First-principles data

We ran HSE06 on r2SCAN geometries on an O atom (bonded to 1 In and 2 Zn; 2.83 Å from the defect) at interstitial H (charge -1; as a hydroxyl; nearest metals Ga at 2.4 Å, Zn at 2.6 Å, In at 2.8 Å, Zn at 3.3 Å and Zn at 3.4 Å) in a-InGaZnO4 (low density, 4.75 g/cc) (remark: such values missed their lab check; a learned potential made the glass; metals trap two of the electrons, and in HSE06 such forms are almost never as stable as charge +1; includes a lasting rearrangement of the glass) and found that its quadrupole coupling C_Q of ¹⁷O is 4.48 MHz.